Simulation summary

With DFT-PBE, we obtain for BaSrZrSnO6 (space group Pmmm) (periodic 1/1 multilayer) a density of 6.053 g/cm³, a mean distance to the closest neighbouring atom of 2.254 angstrom, an a-axis length of 4.194 angstrom, a length of lattice vector b of 5.886 angstrom, a c-axis length of 5.900 angstrom and a mean Zr–neighbor distance (6 nearest neighbors) of 2.094 angstrom. With DFT-PBE, we obtain for Hg2MgZnSe2Te2 (space group Pmm2) (periodic 1/1 multilayer) a density of 6.053 g/cm³, a mean distance to the closest neighbouring atom of 2.661 angstrom, an a-axis length of 4.435 angstrom, a length of lattice vector b of 4.462 angstrom, a c-axis length of 12.53 angstrom and a mean Zn–neighbor distance (4 nearest neighbors) of 2.619 angstrom. With DFT-PBEsol, we obtain for In2GaAlAs4 (space group Pmm2) a density of 5.127 g/cm³, a mean distance to the closest neighbouring atom of 2.510 angstrom, an a-axis length of 4.153 angstrom, a length of lattice vector b of 8.306 angstrom, a c-axis length of 5.878 angstrom and a mean As–neighbor distance (4 nearest neighbors) of 2.546 angstrom. With DFT (LDA), we obtain for Ag2CuAl (space group P4/mmm) a density of 8.864 g/cm³, a mean distance to the closest neighbouring atom of 2.706 angstrom, an a-axis length of 3.922 angstrom, a c-axis length of 3.730 angstrom and a mean Ag–neighbor distance (12 nearest neighbors) of 2.729 angstrom. Calculations on In2Al2PNSb2 (space group P3m1) (2 + 2 superlattice) with DFT-PBEsol yield a density of 4.864 g/cm³, a mean distance to the closest neighbouring atom of 2.327 angstrom, an a-axis length of 4.090 angstrom, a c-axis length of 26.96 angstrom, an average nearest-neighbor distance for nitrogen atoms of 1.860 angstrom and an average nearest-neighbor distance for phosphorus atoms of 2.364 angstrom. Calculations on Fe6NiPt (space group P4/mmm) (periodic 1/1 multilayer) with DFT-PBEsol yield a density of 10.35 g/cm³, a mean distance to the closest neighbouring atom of 2.468 angstrom, an a-axis length of 3.913 angstrom, a c-axis length of 6.167 angstrom, a mean Ni–neighbor distance (8 nearest neighbors) of 2.443 angstrom and a mean Pt–neighbor distance (8 nearest neighbors) of 2.540 angstrom. With DFT-PBE, we obtain for Cu2MnSnSe2S2 (space group P-421m) (2 + 2 superlattice) a density of 4.848 g/cm³, a mean distance to the closest neighbouring atom of 2.397 angstrom, an a-axis length of 5.654 angstrom, a c-axis length of 11.20 angstrom, a mean S–neighbor distance (4 nearest neighbors) of 2.392 angstrom and a mean Se–neighbor distance (4 nearest neighbors) of 2.498 angstrom. Calculations on Ta2TiWC2N2 (space group P3m1) (periodic 2/2 multilayer) with DFT-PBE yield a density of 12.34 g/cm³, a mean distance to the closest neighbouring atom of 2.207 angstrom, an a-axis length of 2.984 angstrom, a c-axis length of 22.55 angstrom, a mean Ti–neighbor distance (6 nearest neighbors) of 2.178 angstrom and a mean W–neighbor distance (6 nearest neighbors) of 2.233 angstrom. With DFT (r2SCAN), we obtain for ThGeTe (space group I4/mmm) a density of 8.715 g/cm³, a mean distance to the closest neighbouring atom of 3.104 angstrom, an a-axis length of 4.231 angstrom, a c-axis length of 18.41 angstrom and a mean Ge–neighbor distance (8 nearest neighbors) of 3.041 angstrom. Experiment gives ThGeTe (tetragonal) a density of 8.97 g/cm³ (powder, X-ray density). With DFT-PBE, we obtain for PdPtCd4Zn2 (space group Pmm2) (periodic 1/1 multilayer) a density of 10.23 g/cm³, a mean distance to the closest neighbouring atom of 2.818 angstrom, an a-axis length of 3.047 angstrom, a length of lattice vector b of 4.629 angstrom, a c-axis length of 10.15 angstrom and a mean Pt–neighbor distance (12 nearest neighbors) of 2.931 angstrom. Calculations on RuPtNi2Si2Ge2 (space group Pm) (1 + 1 superlattice) with DFT-PBEsol yield a density of 9.272 g/cm³, a mean distance to the closest neighbouring atom of 2.372 angstrom, an a-axis length of 5.366 angstrom, a length of lattice vector b of 3.430 angstrom, a c-axis length of 5.984 angstrom and a conventional unit-cell parameter β of 90.45 deg. With DFT-PBE, we obtain for NiAuMg2 (space group P4/mmm) a density of 7.838 g/cm³, a mean distance to the closest neighbouring atom of 2.765 angstrom, an a-axis length of 4.323 angstrom, a c-axis length of 3.450 angstrom and a mean Mg–neighbor distance (12 nearest neighbors) of 2.862 angstrom.